Simulation summary

crystal  symmetry  method  result
CsVF₆  R-3m, no. 166  the Bethe-Salpeter equation (on r2SCAN's bands)  total oscillator strength per unit volume of the lowest-energy bright exciton 0.88 per nm³; E(S_1) − E(T_1) 414.5 meV; Bethe-Salpeter binding energy E_b of the first singlet exciton 3.827 eV; energy separation from S_1 to the first bright excitonic state 1331 meV
(NO)(ClF4)  I4cm  the Bethe-Salpeter equation (on r2SCAN's bands)  total oscillator strength per unit volume of the lowest-energy bright exciton 0.94 per nm³; singlet-triplet splitting of the lowest excitons 294.0 meV; oscillator strength of the first bright exciton along its strongest polarization direction 1.4 per nm³; Bethe-Salpeter binding energy E_b of the first singlet exciton 1.454 eV; energy separation from S_1 to the first bright excitonic state 0.000 meV